First-principles data

r²SCAN gives Sc4Mn5RuSn2 (space group No. 12) a density of states within about 0.4 eV of the Fermi energy of 0.725 states/eV per atom, a near-E_F spin polarization of -42.26 %, a highest zone-center phonon frequency of the computed cell of 240.8 1/cm, a highest spin moment of any atom of 3.823 μ_B and a mixing energy relative to Sc2Ru3Sn and Sc2Mn3Sn in the P-3m1 structure of -11.35 meV/atom.
PBEsol gives calcium carbodiimide (space group No. 166) a calculated E_g of 3.51 eV.
LDA gives Na2ZnO2 (space group No. 139) (remark: doubtful: it includes the strain energy of another functional's geometry) a formation energy from the elements of -1.50 eV/atom. Experimentally, Na2ZnO2 (phase not stated) has a formation enthalpy of -188 kcal/mol, or -1.63 eV/atom (298 K).
PET-OMat-S (machine-learned potential) predicts that TaCo2P2 (space group No. 164) has a formation energy from the elements of -0.66 eV/atom.